First-principles data

Q: What does PBE0-D3(BJ) on r²SCAN+rVV10 geometries give for the reaction Hf-O + HCl → Hf-Cl + H-O of one molecule with one Hf-O bond in amorphous Hf2Si2O5N2 (at one 2.02 Å bond picked for a low transition state, with the attacked Hf bonded to 3 O and 2 N, and the leaving O to 1 Si and 1 Hf at an angle of 104° to the bond) (remark: a learned potential made the glass)?
A: The calculated E_LUMO − E_HOMO at Γ for the starting cell without the molecule is 4.96 eV and the calculated zone-center band gap of the supercell with the intact molecule next to the reaction site is 4.97 eV.